First-principles data

Q: What does SevenNet-l3i5 (machine-learned potential) give for Pt4NiAl5 [P3m1, No. 156]?
A: The frequency of the lowest Γ-point optical mode (negative values denote imaginary frequencies) is 53.51 cm⁻¹.

Q: What does PET-OMAD-S (machine-learned potential) give for Os2MgZn4Ga [R-3m, No. 166]?
A: The frequency of the lowest Γ-point optical mode (negative values denote imaginary frequencies) is 46.27 cm⁻¹.

Task: estimate the PET-OMat-S (machine-learned potential) result for ZnFe2HfO6 [R3, No. 146].
Answer: frequency of the lowest Γ-point optical mode (negative values denote imaginary frequencies) 110.7 cm⁻¹

Task: estimate the DFT-PBEsol result for perovskite Ti3AlN.
Answer: frequency of the lowest Γ-point optical mode (negative values denote imaginary frequencies) 120.4 cm⁻¹